First-principles data

r²SCAN run on CaPdBN (#129) finished: calculated energy gap between occupied and unoccupied states = 0.000 eV
PBEsol+SOC run on carbon (#191), neutral H interstitial, 72-atom cell finished: calculated energy gap between occupied and unoccupied states = 0.000 eV
SG4 run on SnGeTe2 (#5), Bi substituting for Sn (site 2 of 3), 1 in 9 finished: calculated energy gap between occupied and unoccupied states = 0.000 eV
LDA run on Cs2Mn3Te4 (#72) (remark: not the ground state) finished: calculated energy gap between occupied and unoccupied states = 0.109 eV
DSH run on Mg3Ga2GeO8 (#8), neutral Ga vacancy (site 1 of 2), 28-atom cell finished: calculated energy gap between occupied and unoccupied states = 2.471 eV, net spin magnetisation per cell = 3 μ_B, maximum local spin moment = 0.853 μ_B
DD-RSH-CAM run on double perovskite Ca2FeSbO6, neutral Ca vacancy, 40-atom cell (remark: not the ground state) finished: calculated energy gap between occupied and unoccupied states = 1.715 eV, net spin magnetisation per cell = 18 μ_B, maximum local spin moment = 4.380 μ_B
GFN1-xTB (tight binding) run on Ge3Si (#5), neutral Ge vacancy (site 3 of 5), 24-atom cell finished: calculated energy gap between occupied and unoccupied states = 0.185 eV
r²SCAN run on KInH (#166), neutral Kr interstitial, 24-atom cell finished: calculated energy gap between occupied and unoccupied states = 0.000 eV
HSE06 run on CN (#58), As substituting for C, 1 in 16 finished: calculated energy gap between occupied and unoccupied states = 1.698 eV, net spin magnetisation per cell = 1 μ_B, maximum local spin moment = 0.172 μ_B
MS1 run on Ga6NP3As2 (#6), neutral Ga-on-P antisite (site 3 of 3), 24-atom cell finished: calculated energy gap between occupied and unoccupied states = 0.000 eV
HSE06+D3(BJ) run on MgMoF6 (#12), S substituting for F (site 1 of 2), 1 in 24 finished: calculated energy gap between occupied and unoccupied states = 2.304 eV, net spin magnetisation per cell = 7 μ_B, maximum local spin moment = 1.296 μ_B
PBEsol run on In4GaP3Sb2 (F222), Bi substituting for Sb, 1 in 6 finished: calculated energy gap between occupied and unoccupied states = 0.000 eV
r2SCAN+D3(BJ)-ATM run on ZrSeTe, sheet finished: calculated energy gap between occupied and unoccupied states = 0.149 eV
PBEsol run on antiperovskite Ca3SnO (Pm-3m), P substituting for Sn, 1 in 8 finished: calculated energy gap between occupied and unoccupied states = 0.000 eV
rVV10 run on WMo3S4Te4 (Pmm2), neutral Mo vacancy (next to 2 S and 4 Te), 24-atom cell finished: calculated energy gap between occupied and unoccupied states = 0.000 eV
PBEsol run on Ag2ZnSnS4 (I-42m), Te substituting for S, 1 in 16 finished: calculated energy gap between occupied and unoccupied states = 0.000 eV